DFT results

Within DFT (r2SCAN), a La atom occupying a Hf lattice site next to an Al atom occupying a Hf lattice site (La_Hf–Al_Hf) in monoclinic hafnium oxide (remark: the host may rearrange around Al_Hf–La_Hf(0)) is found to have a binding energy (positive if they attract) (Al_Hf(0) + La_Hf(0) → Al_Hf–La_Hf(0)) of 1.76 eV.